First-principles data

Within PET-OMat-S (machine-learned potential), Ni3Sn (Pmmn) is found to have a formation energy per atom of -0.17 eV per atom. Experiment gives Ni3Sn (LT, P63/mmc) a formation enthalpy of -93.8 kJ/mol (298 K).
Within DFT (PBE), the (100) surface of Al₅Zn₂ (C2/m) (14.1 Å thin film) is found to have an average nearest-neighbor distance ⟨dNN⟩ of 2.759 angstrom, a vertical distance between the film's topmost and bottommost nuclei of 13.39 angstrom and a shortest interatomic distance d_min of 2.713 angstrom.
Within DFT (PBE), the (001) surface of PdAg2 (Immm) (17.3 Å film) is found to have a theoretical band gap Eg of 0.00 eV.
Within DFT-LDA, TiSi₄C₅ (R3m) (remark: doubtful: it includes the strain energy of another functional's geometry) is found to have a formation energy per atom of -0.17 eV per atom.